Simulation summary

ordered In₀.₂₅Ga₀.₇₅N [Amm2] by PBE (remark: without LO-TO splitting) => top optical phonon 647 cm⁻¹